Relaxed structures from a DFT study of interstitial P in BiSbTe3 (P2/m)

They can include metastable forms and reference structures, such as a clean host or a free molecule. Learned potentials proposed many of the starting structures, and made any amorphous part.

A periodic cell (Bi10PSb10Te30, charge +1), relaxed in r2SCAN+rVV10:
51
Lattice="-7.5259 8.6777 0.0044 5.0161 4.3389 10.3884 2.5098 8.6777 -10.3928" pbc="T T T"
Te -4.99 17.354 -10.299
Sb 1.313 10.771 -8.301
Bi -2.669 12.976 -8.259
Te 0.061 8.649 -6.638
Te 3.815 10.789 -6.621
Te -3.823 15.183 -6.564
Te 0.137 12.848 -6.413
P 1.737 11.852 -4.636
Te -1.568 10.661 -3.799
Te 2.762 13.886 -3.78
Te -1.227 6.434 -3.728
Te 2.346 8.506 -3.714
Te -5.098 12.979 -3.637
Te -1.153 15.168 -3.637
Sb 0.945 10.681 -2.405
Bi -2.617 8.488 -1.955
Bi -2.529 12.98 -1.958
Bi -2.575 17.351 -2.017
Sb 1.187 6.362 -1.941
Sb -6.259 10.815 -1.894
Bi 5.128 13.026 -1.906
Sb 1.182 15.302 -1.737
Te -3.712 10.78 0.046
Te 3.769 10.891 -0.029
Te -3.76 15.146 0
Te 0 4.27 0.052
Te -3.809 6.399 0.086
Te -0.05 8.573 0.074
Te -0.001 12.963 0.067
Te 3.782 15.186 0.118
Te -0.061 17.387 0.137
Bi 2.546 4.272 1.972
Bi 2.564 8.761 1.991
Sb -1.293 15.097 1.998
Sb -1.12 6.631 2.052
Bi -4.945 8.604 2.089
Sb 6.199 10.842 2.06
Sb -1.221 10.856 2.063
Bi 2.468 13.015 2.065
Te 1.359 6.569 3.651
Te 5.082 8.644 3.723
Te -2.442 12.955 3.743
Te -2.371 8.644 3.786
Te 1.234 10.801 3.805
Te 1.109 15.123 3.809
Te 3.911 6.515 6.697
Te -3.743 10.846 6.696
Te -0.119 8.71 6.848
Te -0.145 12.946 6.757
Bi 2.532 8.628 8.428
Sb -1.292 10.85 8.522

A periodic cell (Bi10PSb10Te30, charge +1), relaxed in r2SCAN+rVV10 with forces of up to 0.20 eV/Å left:
51
Lattice="-7.5259 8.6777 0.0044 5.0161 4.3389 10.3884 2.5098 8.6777 -10.3928" pbc="T T T"
Sb 1.309 10.739 -8.604
Bi -2.493 13.029 -8.344
Te 0.224 8.715 -6.778
Te 0.166 12.947 -6.768
Te -3.805 15.195 -6.64
P 1.776 10.786 -5.159
Te -1.18 6.501 -3.808
Te -1.114 15.171 -3.799
Te 2.482 8.832 -3.656
Te -1.09 10.865 -3.713
Te -5.064 12.999 -3.698
Te 2.395 13.015 -3.664
Bi 5.035 13.003 -2.087
Bi -2.32 17.402 -2.116
Sb 1.163 6.336 -1.998
Bi -2.442 8.682 -2.043
Sb -6.24 10.793 -2.038
Bi -2.44 13.025 -2.029
Sb 1.276 15.28 -1.975
Sb 1.234 10.91 -1.74
Te 0.057 4.391 -0.089
Te -3.707 6.493 -0.036
Te 0.039 8.656 0.004
Te -3.721 10.846 -0.019
Te 3.826 10.851 -0.014
Te 0.033 13.061 0.02
Te -3.706 15.22 0
Te 3.816 15.201 -0.035
Te 0.051 17.383 -0.011
Bi 2.614 4.486 1.906
Bi -4.984 8.553 1.928
Sb 6.331 10.759 1.909
Bi 2.543 8.718 2.016
Sb -1.216 10.856 1.968
Bi 2.569 13.014 2.042
Sb -1.186 15.201 2.014
Sb -1.187 6.545 2.064
Te 1.286 2.146 3.632
Te -2.411 8.677 3.671
Te 5.163 8.684 3.666
Te -2.39 13.019 3.668
Te 1.271 6.524 3.755
Te 1.263 10.871 3.752
Te 1.265 15.189 3.762
Te 3.84 6.492 6.577
Te -3.633 10.878 6.576
Te -0.079 8.66 6.69
Te -0.017 13.033 6.66
Bi 2.524 8.63 8.285
Sb -1.186 10.874 8.391
Te -2.469 12.974 10.333

A periodic cell (Bi10PSb10Te30, charge +1, atomic moments summing to 1.2 μB), relaxed in r2SCAN+rVV10 with forces of up to 0.13 eV/Å left:
51
Lattice="-7.5259 8.6777 0.0044 5.0161 4.3389 10.3884 2.5098 8.6777 -10.3928" pbc="T T T"
Te 2.535 8.68 -10.292
Sb 1.256 10.823 -8.32
Bi -2.557 12.993 -8.276
Te 0.042 8.637 -6.635
Te 0.054 12.937 -6.59
Te -3.837 15.18 -6.58
Te 3.695 10.844 -6.532
P 1.867 11.69 -4.448
Te 2.797 13.825 -3.774
Te -1.238 6.461 -3.732
Te 2.36 8.432 -3.654
Te -1.39 10.705 -3.734
Te -1.171 15.147 -3.687
Te -5.102 12.97 -3.643
Sb 1.13 10.576 -2.175
Bi -2.578 8.559 -1.967
Bi -2.503 12.961 -1.982
Bi -2.521 17.321 -2.004
Sb 1.176 6.339 -1.919
Sb -6.258 10.812 -1.906
Bi 5.128 13.038 -1.929
Sb 1.148 15.285 -1.755
Te 3.727 10.884 -0.09
Te -0.049 8.577 0.041
Te 0.001 12.956 0.036
Te -3.784 15.119 0.025
Te -0.049 4.268 0.089
Te -3.812 6.471 0.093
Te -3.73 10.797 0.057
Te 3.754 15.196 0.082
Te -0.081 17.384 0.073
Bi 2.518 4.315 2.015
Sb -1.214 6.537 2.034
Bi 2.55 8.744 1.971
Sb -1.253 15.126 2.008
Bi -4.989 8.642 2.085
Sb -1.235 10.836 2.063
Sb 6.232 10.848 2.08
Bi 2.467 13.005 2.052
Te 1.305 6.592 3.653
Te 5.092 8.636 3.718
Te -2.437 12.968 3.733
Te -2.404 8.631 3.763
Te 1.226 10.806 3.794
Te 1.161 15.137 3.8
Te 3.906 6.53 6.683
Te -3.75 10.837 6.685
Te -0.145 8.732 6.823
Te -0.137 12.981 6.754
Bi 2.508 8.636 8.379
Sb -1.309 10.875 8.501

A periodic cell (Bi20PSb20Te60, charge +1), relaxed in r2SCAN+rVV10:
101
Lattice="10.0357 4.3389 -10.3972 -2.5098 13.0166 10.3928 12.5419 4.3389 10.384" pbc="T T T"
Te 7.612 4.313 -6.68
Te 11.264 6.506 -6.668
P 9.191 7.028 -4.308
Te 10.37 9.172 -3.91
Te 6.137 6.389 -3.689
Te 13.875 6.501 -3.721
Te 9.933 4.334 -3.632
Bi 4.918 4.221 -1.951
Sb 16.319 6.486 -1.988
Sb 8.529 6.363 -1.904
Bi 12.687 8.663 -1.925
Sb 8.749 10.916 -1.943
Te 3.729 2.072 0.044
Te 3.762 6.507 -0.018
Te 11.215 6.505 -0.027
Te 7.497 8.682 0.004
Te 15.092 8.654 0.033
Te 11.284 10.832 0.027
Te 18.842 10.831 0.036
Te 7.519 13.002 -0.003
Te 15.063 12.994 0.042
Te 11.288 15.138 0.035
Te 7.512 17.326 0.028
Te 7.422 4.187 0.123
Bi 2.527 4.321 1.989
Bi 9.997 4.304 2.044
Sb 6.267 6.484 2.024
Sb 13.766 6.479 1.983
Bi 2.516 8.715 1.96
Bi 9.991 8.659 2.031
Sb 6.27 10.823 1.997
Sb 13.798 10.804 2.016
Sb 21.355 10.838 1.99
Bi 17.542 12.993 2.038
Sb 6.265 15.165 2.037
Bi 17.581 8.656 2.07
Bi 9.997 12.981 2.052
Sb 13.773 15.13 2.07
Bi 10.02 17.284 2.064
Te 1.259 6.57 3.635
Te 5.064 4.318 3.715
Te 16.206 6.48 3.747
Te 12.575 8.635 3.689
Te 5.065 8.661 3.682
Te 5.051 12.98 3.709
Te 12.585 12.962 3.718
Te 20.163 12.98 3.702
Te 8.695 6.481 3.76
Te 8.678 10.809 3.769
Te 16.233 10.817 3.769
Te 8.675 15.132 3.79
Te 16.239 15.16 3.774
Te 12.558 17.252 3.755
Te 11.333 10.836 6.648
Te 18.897 15.19 6.64
Te 7.462 4.345 6.721
Te 3.899 6.499 6.703
Te 11.339 6.503 6.65
Te 14.945 8.646 6.725
Te -0.055 8.707 6.742
Te 7.464 8.658 6.72
Te 3.822 10.81 6.656
Te 7.419 12.985 6.741
Te 14.962 13.028 6.696
Te 3.794 15.128 6.697
Te 11.316 15.18 6.659
Te 14.979 17.361 6.695
Bi 17.572 17.362 8.338
Bi 10.044 4.325 8.379
Sb 6.304 6.505 8.44
Sb 13.751 6.476 8.41
Bi 2.527 8.652 8.39
Bi 10.046 8.664 8.379
Sb 6.254 10.791 8.413
Sb 13.764 10.838 8.398
Sb -1.28 10.869 8.428
Bi 2.489 12.952 8.37
Bi 10.022 13.002 8.371
Bi 17.521 13.035 8.372
Sb 13.764 15.184 8.38
Bi 10.047 17.359 8.406
Sb 6.173 15.04 8.513
Te 16.312 15.227 10.338
Te 12.539 8.662 10.389
Te 8.763 10.824 10.407
Te 4.998 12.979 10.405
Te 12.524 13.007 10.381
Te 8.762 15.162 10.407
Te 12.529 17.347 10.381
Te 16.306 19.511 10.39
Sb 11.312 10.853 12.365
Bi 7.525 12.99 12.448
Sb 11.294 15.175 12.387
Bi 15.034 17.356 12.434
Sb 3.749 15.153 12.455
Te 10.115 12.996 14.082
Te 13.729 15.166 14.127
Te 10.083 17.323 14.078
Te 6.202 15.15 14.175
Te 8.86 15.209 17.034
Te 12.461 17.345 17.101

A periodic cell (Bi10PSb10Te30, atomic moments summing to 0.5 μB), relaxed in r2SCAN+rVV10 with forces of up to 0.12 eV/Å left:
51
Lattice="-7.5259 8.6777 0.0044 5.0161 4.3389 10.3884 2.5098 8.6777 -10.3928" pbc="T T T"
Te -4.999 17.319 -10.336
Sb 1.289 10.818 -8.421
Bi -2.513 13.032 -8.298
Te 0.174 13.088 -6.795
Te 0.08 8.658 -6.651
Te 3.678 10.815 -6.588
Te -3.801 15.171 -6.538
P -1.912 9.529 -4.556
Te -0.815 11.568 -3.848
Te -1.292 6.338 -3.709
Te -1.253 15.223 -3.676
Te -1.271 19.473 -3.723
Te 2.358 8.703 -3.635
Te -5.111 12.991 -3.637
Te 2.512 13.084 -3.619
Bi -2.648 8.541 -2.146
Bi 5.056 12.988 -1.964
Bi -2.555 17.34 -1.958
Sb 1.201 6.501 -1.943
Sb -6.318 10.806 -1.941
Sb 1.353 10.897 -1.854
Bi -2.585 13.083 -1.868
Sb 1.223 15.178 -1.929
Te -0.018 8.731 -0.077
Te -0.021 4.291 0.003
Te 3.673 6.514 0.048
Te -3.774 10.788 0.021
Te -3.844 6.402 0.066
Te 3.799 10.834 0.094
Te -0.035 13.023 0.077
Te 3.704 15.119 0.086
Te -0.067 17.289 0.09
Sb -1.223 6.562 1.922
Sb -1.272 10.851 2.02
Bi 2.476 4.302 2.056
Bi -5.04 8.665 2.09
Bi 2.421 8.685 2.09
Sb 6.317 10.824 2.063
Bi 2.473 12.988 2.082
Sb -1.273 15.206 2.059
Te -2.421 8.606 3.699
Te 5.061 8.683 3.738
Te -2.482 12.944 3.724
Te 1.171 6.478 3.776
Te 1.156 10.814 3.82
Te 1.147 15.091 3.863
Te 3.793 6.462 6.659
Te -0.131 8.651 6.732
Te -0.273 12.887 6.761
Bi 2.467 8.565 8.424
Sb -1.359 10.73 8.45

A periodic cell (Bi10PSb10Te30, charge -1), relaxed in r2SCAN+rVV10:
51
Lattice="-7.5259 8.6777 0.0044 5.0161 4.3389 10.3884 2.5098 8.6777 -10.3928" pbc="T T T"
Sb 1.255 10.787 -8.423
Bi -2.606 12.925 -8.396
P -4.434 14.084 -6.757
Te 0.186 8.551 -6.721
Te 0.017 12.982 -6.712
Te -3.415 16.178 -6.074
Te -1.209 6.483 -3.774
Te -1.255 10.791 -3.847
Te -1.045 15.192 -3.768
Te 2.433 12.925 -3.707
Te 2.296 8.722 -3.601
Te -5.188 12.996 -3.648
Bi -2.483 12.981 -2.152
Bi -2.529 8.656 -2.082
Bi 5.029 12.981 -2.053
Bi -2.504 17.323 -2.084
Sb 1.276 15.103 -1.967
Sb 1.197 6.477 -1.932
Sb -6.315 10.79 -1.921
Sb 1.22 10.856 -1.923
Te 3.664 10.778 -0.118
Te -3.693 10.956 -0.095
Te -3.732 15.197 -0.082
Te -0.009 17.257 -0.097
Te -0.023 4.31 0.022
Te -3.82 6.489 0.011
Te -0.096 8.652 -0.015
Te 0.023 13.071 -0.013
Te 3.844 15.107 -0.014
Te -0.009 21.612 0.062
Bi -4.926 8.845 1.917
Bi 2.504 4.418 1.99
Sb -1.302 6.483 1.98
Bi 2.421 8.63 1.954
Sb 6.26 10.58 2.017
Sb -1.179 10.888 1.968
Bi 2.585 12.948 1.991
Sb -1.242 15.1 1.955
Te 4.93 8.53 3.646
Te -2.331 8.749 3.604
Te 1.28 2.282 3.69
Te 1.161 6.495 3.746
Te 1.238 10.818 3.733
Te -2.428 12.977 3.684
Te 1.22 15.039 3.712
Te 3.795 6.491 6.643
Te -3.723 10.831 6.584
Te -0.077 8.684 6.691
Te -0.144 13.03 6.699
Bi 2.497 8.663 8.352
Sb -1.294 10.793 8.373

A periodic cell (Bi10PSb10Te30, charge +3), relaxed in r2SCAN+rVV10 with forces of up to 0.17 eV/Å left:
51
Lattice="-7.5259 8.6777 0.0044 5.0161 4.3389 10.3884 2.5098 8.6777 -10.3928" pbc="T T T"
Sb 1.234 10.78 -8.639
Bi -2.623 12.934 -8.355
Te 0.06 8.725 -6.677
Te 3.634 10.829 -6.696
Te 0.119 12.847 -6.732
Te -3.759 15.144 -6.556
P 1.49 11.128 -5.121
Te -1.231 6.493 -3.711
Te -1.256 15.193 -3.704
Te 2.355 8.811 -3.576
Te -1.11 10.892 -3.595
Te 2.417 12.91 -3.552
Te -5.104 13.043 -3.631
Sb -6.231 10.824 -1.952
Bi 5.187 12.936 -1.967
Bi -2.538 17.391 -2.032
Sb 1.162 6.429 -1.947
Bi -2.497 8.638 -1.95
Bi -2.547 13.026 -1.938
Sb 1.052 15.337 -1.853
Sb 1.221 10.891 -1.621
Te 0.008 4.344 -0.01
Te -3.727 6.495 0.05
Te 3.72 15.141 -0.002
Te -0.01 17.352 -0.017
Te 3.742 6.524 0.088
Te -0.015 8.633 0.131
Te -3.768 10.839 0.068
Te 3.821 10.854 0.103
Te -0.058 13.062 0.131
Bi 2.511 4.416 2.029
Bi -4.919 8.539 2.009
Sb -1.128 6.582 2.084
Bi 2.518 8.725 2.124
Sb -1.254 10.876 2.1
Bi 2.422 13.015 2.079
Sb -1.299 15.193 2.125
Sb 6.288 10.91 2.231
Te -2.409 8.622 3.756
Te 5.105 8.712 3.813
Te 1.196 10.862 3.846
Te -2.462 13.013 3.777
Te 1.189 15.187 3.83
Te 1.248 6.52 3.85
Te -3.681 10.817 6.647
Te 3.831 6.463 6.655
Te -0.124 8.63 6.742
Te -0.036 13.036 6.712
Bi 2.516 8.583 8.341
Sb -1.195 10.856 8.378
Te -2.457 12.944 10.381

A periodic cell (Bi10PSb10Te30, charge -1), relaxed in r2SCAN+rVV10:
51
Lattice="-7.5259 8.6777 0.0044 5.0161 4.3389 10.3884 2.5098 8.6777 -10.3928" pbc="T T T"
Sb 1.253 10.77 -8.498
Bi -2.539 13.124 -8.353
Te 0.087 12.926 -6.799
Te 0.053 8.695 -6.715
Te 3.573 10.915 -6.634
Te -3.875 15.231 -6.602
Te -1.215 6.536 -3.776
Te -1.233 10.911 -3.765
Te 2.385 8.742 -3.667
Te 2.412 13.042 -3.667
Te -5.144 13.062 -3.702
Te -1.274 19.545 -3.703
Te -1.399 15.152 -3.628
Bi -2.53 8.703 -2.055
Sb -6.309 10.843 -2.065
Sb 1.195 6.545 -1.993
Sb 1.213 10.891 -1.984
Bi -2.6 12.977 -1.967
Sb 1.202 15.161 -1.998
Bi 5.063 13.052 -1.925
Bi -2.56 17.401 -1.937
Te 0.041 4.223 -0.085
Te 0.022 13.188 -0.09
Te 3.706 6.523 0.03
Te -3.779 6.556 -0.026
Te -7.481 8.683 0.024
Te -0.061 8.706 0.014
Te -3.809 10.798 -0.015
Te 3.704 10.891 0.032
Te 3.703 15.243 -0.025
Te 0.008 17.448 -0.047
Sb -1.184 6.333 1.774
Bi 2.508 4.352 2.015
Bi 2.461 8.725 2.013
Sb 6.322 10.921 1.992
Sb -1.229 11.039 1.995
Bi 2.456 13.101 2.016
Sb -1.236 15.36 1.971
Bi -4.772 8.893 2.289
Te -2.377 13.189 3.64
Te 1.201 6.466 3.659
Te 5.062 8.718 3.679
Te 1.179 10.892 3.746
P -2.793 10.026 3.764
Te 1.186 15.267 3.755
Te -2.28 7.625 4.098
Te 3.753 6.486 6.625
Te -0.094 13.035 6.64
Te -0.085 8.801 6.668
Bi 2.457 8.733 8.357
Sb -1.271 10.869 8.364

A periodic cell (Bi10PSb10Te30, charge +1), relaxed in r2SCAN+rVV10 with forces of up to 0.28 eV/Å left:
51
Lattice="-7.5259 8.6777 0.0044 5.0161 4.3389 10.3884 2.5098 8.6777 -10.3928" pbc="T T T"
Sb 1.241 10.825 -8.414
Bi -2.473 13.065 -8.312
Te 0.066 8.667 -6.688
Te 0.14 13.042 -6.72
Te 3.692 10.825 -6.604
Te -3.788 15.209 -6.598
Te -1.197 6.503 -3.792
Te -1.21 10.824 -3.787
Te -1.216 15.174 -3.782
Te 2.456 8.682 -3.701
Te -5.108 13.002 -3.691
Te 2.464 13.018 -3.705
Bi -2.509 8.671 -2.077
Sb 1.231 15.143 -2.089
Sb 1.253 6.5 -2.035
Sb 1.266 10.83 -2.01
Bi -2.494 12.98 -2.043
Bi 5.035 13.125 -1.962
Sb -6.281 10.93 -1.941
Bi -2.54 17.236 -1.947
Te 0.024 8.632 -0.054
Te 0.009 0.043 0.04
Te 0.013 4.313 -0.018
Te -3.755 6.495 0.013
Te -3.772 10.843 -0.02
Te 3.773 10.85 -0.007
Te 0.017 13.042 -0.037
Te -3.764 15.159 -0.022
Te 3.767 15.202 0.01
Te -0.005 17.299 0.064
Sb -1.189 10.782 1.706
Sb -1.209 6.413 1.939
Bi 2.496 8.668 1.999
Sb 6.287 10.898 2.013
Bi 2.494 13.021 2.013
Sb -1.12 15.336 1.977
Bi 2.399 4.299 2.083
Bi -4.992 8.698 2.067
Te -2.331 8.681 3.637
Te -2.41 12.844 3.634
Te 5.111 8.687 3.67
Te 1.132 10.828 3.685
Te 1.176 6.527 3.768
Te 1.227 15.193 3.784
P -1.626 10.868 5.14
Te 3.858 6.491 6.616
Te -0.113 8.771 6.741
Te -3.711 10.866 6.726
Te -0.171 12.968 6.744
Bi 2.564 8.671 8.324
Sb -1.254 10.95 8.597

A periodic cell (Bi10PSb10Te30, charge +3), relaxed in r2SCAN+rVV10 with forces of up to 0.27 eV/Å left:
51
Lattice="-7.5259 8.6777 0.0044 5.0161 4.3389 10.3884 2.5098 8.6777 -10.3928" pbc="T T T"
Te 2.469 8.733 -10.328
Sb 1.199 10.817 -8.34
Bi -2.478 13.109 -8.276
Te 0.038 8.656 -6.653
Te 0.134 13.045 -6.676
Te 3.675 10.846 -6.579
Te -3.805 15.224 -6.59
Te -1.207 6.488 -3.773
Te -1.187 10.825 -3.787
Te -5.101 12.968 -3.751
Te -1.232 15.17 -3.782
Te 2.45 8.667 -3.709
Te 2.422 13.073 -3.691
Sb -6.295 10.791 -2.162
Sb 1.282 6.473 -2.078
Bi -2.497 12.967 -2.063
Bi -2.396 8.672 -2.02
Sb 1.275 10.841 -2.028
Sb 1.191 15.161 -2.043
Bi -2.548 17.219 -1.955
Bi 4.941 13.15 -1.947
Te 0.068 8.615 -0.074
Te -3.816 10.836 -0.052
Te 0.013 13.044 -0.058
Te 3.776 10.856 -0.004
Te -3.744 15.152 -0.033
Te 3.728 15.192 0.011
Te 0.008 4.347 0.092
Te -3.718 6.54 0.056
Te -0.01 17.344 0.084
Sb -1.189 10.798 1.62
Sb -1.057 6.351 1.918
Bi -5.143 8.749 2.027
Bi 2.57 8.661 2.005
Sb 6.261 10.907 2.027
Bi 2.48 13.013 2.016
Sb -1.089 15.358 1.96
Bi 2.47 4.258 2.085
Te -2.428 8.793 3.622
Te 1.109 10.793 3.644
Te -2.371 12.834 3.624
Te 5.13 8.671 3.69
Te 1.253 6.495 3.762
Te 1.242 15.204 3.771
P -1.692 10.761 5.058
Te 3.759 6.534 6.6
Te -0.069 12.967 6.733
Te -0.092 8.798 6.796
Te -3.676 10.867 6.774
Bi 2.55 8.714 8.396
Sb -1.194 10.919 8.625

A periodic cell (Bi20PSb20Te60, charge -1), relaxed in r2SCAN+rVV10:
101
Lattice="10.0357 4.3389 -10.3972 -2.5098 13.0166 10.3928 12.5419 4.3389 10.384" pbc="T T T"
Te 7.6 4.4 -6.712
Te 11.244 6.508 -6.738
Te 6.384 6.514 -3.768
Te 13.985 6.542 -3.75
P 10.453 5.596 -3.636
Te 9.934 8.839 -3.645
Bi 5.049 4.352 -2.045
Sb 16.324 6.51 -1.963
Sb 8.796 6.664 -2.001
Bi 12.599 8.706 -2.028
Sb 8.75 10.931 -1.964
Te 3.779 2.178 -0.041
Te 7.545 4.344 -0.018
Te 3.773 6.527 -0.027
Te 15.047 8.65 -0.002
Te 11.31 10.771 -0.028
Te 18.791 10.846 -0.02
Te 7.477 13.051 0.034
Te 11.279 15.113 -0.015
Te 11.293 6.55 0.081
Te 7.468 8.789 0.107
Te 15.008 12.933 0.051
Sb 21.331 10.852 1.945
Bi 10.068 17.354 1.932
Bi 2.509 4.331 1.972
Bi 10.018 4.347 2.028
Sb 6.279 6.519 1.976
Sb 13.8 6.502 2.016
Bi 2.49 8.679 2.019
Sb 6.252 10.846 2.006
Bi 10.054 12.939 1.954
Bi 17.537 13.018 2.041
Sb 6.269 15.167 1.991
Bi 9.987 8.692 2.098
Bi 17.555 8.691 2.056
Sb 13.793 10.822 2.06
Sb 13.796 15.144 2.053
Te 8.821 15.112 3.58
Te 5.075 4.335 3.664
Te 1.188 6.496 3.733
Te 12.586 8.645 3.739
Te 5.059 8.671 3.698
Te 12.568 12.947 3.732
Te 20.143 13.018 3.674
Te 5.055 13.096 3.719
Te 12.591 17.354 3.685
Te 8.678 6.498 3.775
Te 16.247 6.518 3.777
Te 16.237 10.848 3.787
Te 8.676 10.874 3.785
Te 16.231 15.177 3.771
Te 7.326 16.287 6.295
Te 3.842 6.486 6.616
Te 11.342 6.501 6.628
Te 3.815 10.802 6.636
Te 11.341 10.852 6.637
Te 11.339 15.217 6.647
Te 18.88 15.203 6.636
Te 7.462 4.322 6.703
Te 7.438 8.64 6.708
Te -0.077 8.681 6.702
Te 14.991 8.685 6.683
Te 14.991 13.024 6.686
Te 3.763 15.103 6.7
Te 14.974 17.349 6.692
Te 7.383 12.862 6.804
Bi 9.919 17.569 8.295
Bi 10.045 4.341 8.359
Sb 6.263 6.475 8.416
Sb 13.777 6.518 8.385
Bi 2.516 8.644 8.36
Bi 10.043 8.685 8.359
Sb -1.294 10.846 8.405
Sb 13.788 10.861 8.365
Bi 2.459 12.96 8.352
Bi 17.572 13.026 8.354
Bi 10.043 13.059 8.362
Sb 13.735 15.202 8.363
Bi 17.543 17.354 8.362
Sb 6.221 10.731 8.45
Sb 6.139 14.986 8.535
Te 12.542 8.693 10.348
Te 12.542 4.35 10.362
Te 8.759 10.832 10.396
Te 12.528 13.018 10.38
Te 8.741 15.194 10.395
Te 16.294 15.189 10.391
Te 12.521 17.362 10.398
Te 16.316 19.536 10.408
Te 4.93 12.871 10.49
Sb 11.291 10.849 12.383
Bi 7.506 13.029 12.401
Sb 3.789 15.187 12.379
Sb 11.285 15.188 12.36
Bi 15.012 17.367 12.408
Te 10.091 13.013 14.071
Te 6.189 15.184 14.147
Te 13.71 15.184 14.126
Te 10.091 17.34 14.086
Te 8.828 15.174 17.023
Te 12.447 17.329 17.075

A periodic cell (Bi20PSb20Te60, charge +1), relaxed in r2SCAN+rVV10:
101
Lattice="10.0357 4.3389 -10.3972 -2.5098 13.0166 10.3928 12.5419 4.3389 10.384" pbc="T T T"
Te 10.033 4.347 -10.364
Te 7.609 4.364 -6.655
Te 11.343 6.47 -6.693
P 9.236 7.52 -4.721
Te 6.019 6.377 -3.835
Te 10.354 9.493 -3.831
Te 9.917 4.197 -3.712
Te 13.866 6.52 -3.745
Sb 8.515 6.425 -2.409
Bi 4.949 4.239 -1.992
Sb 16.309 6.535 -1.993
Bi 12.688 8.666 -1.912
Sb 8.687 10.997 -1.848
Te 3.756 2.088 0.011
Te 7.506 4.326 -0.023
Te 3.775 6.517 -0.042
Te 11.24 6.519 -0.046
Te 7.519 8.697 -0.045
Te 15.1 8.686 0.007
Te 11.293 10.864 0.015
Te 18.857 10.863 0.045
Te 7.492 13.096 0.046
Te 11.326 15.136 0.004
Te 15.093 13.008 0.061
Bi 2.569 4.33 1.949
Sb 13.745 6.509 1.914
Bi 2.57 8.752 1.924
Sb 6.3 10.824 1.944
Bi 10.012 4.345 1.992
Sb 6.299 6.517 1.978
Bi 9.994 8.677 2
Sb 13.752 10.839 2.025
Sb 21.398 10.821 1.984
Bi 17.443 13.001 2.03
Sb 13.791 15.197 2.047
Bi 10.079 17.304 2.02
Bi 17.583 8.674 2.076
Bi 10.011 13.007 2.06
Sb 6.267 15.184 2.068
Te 1.304 6.613 3.588
Te 5.11 4.362 3.663
Te 8.709 6.51 3.735
Te 16.209 6.515 3.733
Te 5.093 8.685 3.657
Te 12.571 8.655 3.668
Te 8.684 10.831 3.746
Te 5.059 13.013 3.698
Te 12.588 13.003 3.724
Te 12.615 17.358 3.705
Te 16.186 10.839 3.758
Te 20.239 12.955 3.847
Te 8.704 15.17 3.783
Te 16.242 15.194 3.778
Te 11.355 6.51 6.64
Te 3.857 10.82 6.626
Te 11.343 10.833 6.625
Te 3.809 15.14 6.645
Te 11.327 15.193 6.618
Te 18.917 15.217 6.645
Te 7.479 4.349 6.708
Te 3.916 6.506 6.698
Te 14.947 8.638 6.694
Te 7.483 8.678 6.703
Te 7.439 12.988 6.703
Te 14.963 13.027 6.673
Te 14.998 17.378 6.659
Te -0.081 8.771 6.751
Bi 2.51 8.696 8.343
Bi 2.535 12.971 8.35
Bi 10.023 13.012 8.34
Sb 13.788 15.247 8.299
Bi 17.585 17.415 8.333
Bi 10.056 4.365 8.383
Sb 6.33 6.534 8.414
Sb 13.764 6.493 8.403
Bi 10.06 8.684 8.374
Sb 6.293 10.843 8.411
Sb 13.775 10.829 8.371
Sb -1.26 10.928 8.41
Bi 17.526 13.062 8.354
Sb 6.214 15.126 8.446
Bi 10.022 17.371 8.379
Te 16.329 15.254 10.294
Te 12.557 8.686 10.386
Te 8.775 10.844 10.393
Te 5.009 12.979 10.424
Te 12.517 13.001 10.397
Te 8.768 15.178 10.381
Te 12.526 17.361 10.35
Te 16.305 19.548 10.386
Sb 11.405 10.976 12.315
Bi 7.531 13.012 12.429
Sb 3.81 15.211 12.361
Sb 11.301 15.232 12.39
Bi 15.031 17.394 12.432
Te 10.143 13.054 14.069
Te 6.218 15.205 14.135
Te 13.745 15.197 14.11
Te 10.084 17.386 14.054
Te 8.882 15.239 17.019
Te 12.486 17.36 17.08
